Simulation summary

α-aluminium oxide, pair made of chlorine replacing oxygen and silicon replacing aluminum (Cl(O)–Si(Al)), q = +1, S = 1/2, approximately C1 symmetry
functional: DD-PBE0 on HSE06 geometries
remark: this charge is never the stable one
integrated spin density summed over all Al sites: 0.04 electrons
integrated spin density summed over all Cl sites: 0.10 electrons
integrated spin density summed over all O sites: 0.33 electrons
integrated spin density summed over all Si sites: 0.52 electrons